Computed values

According to PBEsol, atomic fluorine adsorbed on the (111) surface of Co [Fm$\bar{3}$m, cubic] (F in a mid-terrace fcc site on unreconstructed vicinal (332), coordinated to 3 terrace Co, close-packed B-type steps (triangular microfacet), terrace width 11.3 Å, one F per 7.3 Å of step) (remark: converged only to about 0.04 eV) has a change in the work function from the clean surface's of 0.09 eV.

According to PBEsol, the Ag impurity on the (110) surface of W [Im$\bar{3}$m, cubic] (unreconstructed vicinal (5 4 $\bar{1}$) surface, steps along [1$\bar{1}$1], terrace width 11.6 Å, one Ag per 8.2 Å of step length, Ag adatom at a terrace site) (remark: converged only to about 0.04 eV) has a change in the work function from the clean surface's of -0.33 eV.

According to PBEsol, the Bi impurity on the (110) surface of Mo [Im$\bar{3}$m, cubic] (surface: vicinal (5 4 $\bar{1}$), unreconstructed, step direction: [1$\bar{1}$1], terrace width: 11.5 Å, line density: 1 Bi per 8.1 Å of step, site: step foot, top layer, substituting Mo) (remark: the guest largely left this site as it relaxed; converged only to about 0.04 eV) has a change in the work function from the clean surface's of 0.02 eV.

According to PBEsol, the solute Co on the (0001) surface of Ru [P63/mmc] (unreconstructed, with the B step (close-packed, with a triangular microfacet), on the vicinal (01-19) surface with terraces 10.5 Å wide on average, between A and B steps in turn, one Co per 8.1 Å of step, with Co attached to the step as an adatom) (remark: converged only to about 0.04 eV) has a change in the work function from the clean surface's of -0.02 eV.

According to PBEsol, the Mn impurity on the (111) surface of Ir [Fm$\bar{3}$m, cubic] (unreconstructed stepped (332) surface, 12.5 Å wide terraces, close-packed B steps with triangular microfacets, decorated with one Mn adatom every 8.1 Å along the edge) (remark: converged only to about 0.04 eV) has a change in the work function from the clean surface's of -0.25 eV.